First-principles data

| Crystal | Method | Remark | Hole barrier from the film into the substrate [eV] | Electron barrier from the substrate into the film [eV] |
|---|---|---|---|---|
| P63/mmc WS2(0001) on P-3m1 MgO2H2(0001) | r2SCAN+rVV10 with HSE06 band edges | - | 0.518 | -4.52 |
| C2221 Y3TaO7(100) on Fm-3m PbSe(110) | r2SCAN+rVV10 with HSE06 band edges | - | -2.97 | 1.78 |
| MgBr2(0001)/BAs(110) junction | r2SCAN+rVV10 with HSE06 band edges | - | -2.58 | 1.13 |
| Li3PO4(100)/CaMg2Bi2(01-11) junction, lattice match 2 | r2SCAN+rVV10 with HSE06 band edges | - | -2.86 | 4.54 |
| P42/mnm TiO2(100) on I-43m Ca4Al6O13(100) | r2SCAN+rVV10 with HSE06 band edges | - | -0.799 | -3.02 |
| ZrSe3(001)/InSb(110) junction | r2SCAN+rVV10 with HSE06 band edges | - | -0.128 | 0.730 |
| cubic GaN(110)/GeF2(011) junction | r2SCAN+rVV10 with HSE06 band edges | - | -0.632 | -2.77 |
| InS(010)/hexagonal MoTe2(0001) junction, lattice match 2 | r2SCAN+rVV10 with HSE06 band edges | - | -1.48 | -0.796 |
| Pn-3m SiC2N4(110) on F-43m BeS(110) | r2SCAN+rVV10 with HSE06 band edges | - | -0.187 | 1.30 |
| hexagonal BN(0001)/AlF3(0001) junction, lattice match 2 | r2SCAN+rVV10 with HSE06 band edges | - | 8.33 | 3.10 |
| ScAl3C3(0001)/ZnO(0001)A junction | r2SCAN+rVV10 with HSE06 band edges | - | 2.42 | 0.627 |
| Ta2O5(100)/Ba5Ta4O15(0001) junction | r2SCAN+rVV10 with HSE06 band edges | - | -0.493 | -0.154 |
| CaMnO3(010)/Ba2ZnBi2(010) junction | r2SCAN+rVV10 with HSE06 band edges | - | -2.39 | -0.515 |
| NdSe2(100)/SrTiO3(100) junction | r2SCAN+rVV10 with HSE06 band edges | 4f levels left out | 2.54 | -0.350 |
| Ga2AsP(001) [zincblende (100)]/tetragonal ZrO2(001) junction | r2SCAN+rVV10 with HSE06 band edges | - | 4.25 | 0.316 |
| Al2TiO5(010)/InSe(0001) [P63/mmc] junction | r2SCAN+rVV10 with HSE06 band edges | - | -3.44 | 0.163 |
| CaO(100)/Ca3PN(100) junction | r2SCAN+rVV10 with HSE06 band edges | - | -2.86 | 0.835 |
| I-42m Ag2ZnSnS4(001) on Fm-3m ThO2(110) | r2SCAN+rVV10 with HSE06 band edges | - | 1.68 | -3.03 |
| rhombohedral InSe(0001)/cubic CdS(111)A junction | r2SCAN+rVV10 with HSE06 band edges | - | -0.212 | -1.20 |
| Cmcm SnSe(010) on Pm-3m BaSnO3(100) | r2SCAN+rVV10 with HSE06 band edges | - | 2.37 | 0.278 |
| SrAl4O7(110)/MoSe2(0001) junction | r2SCAN+rVV10 with HSE06 band edges | - | -1.35 | 2.84 |
| I4/m Ba2CaWO6(110) on Fm-3m PbS(100) | r2SCAN+rVV10 with HSE06 band edges | - | -3.05 | 0.748 |
| Si(100)/MgIn2S4(100) junction | r2SCAN+rVV10 with HSE06 band edges | - | 1.84 | 0.224 |
| YPO4(110)/LaP(100) junction | r2SCAN+rVV10 with HSE06 band edges | - | -4.55 | 3.25 |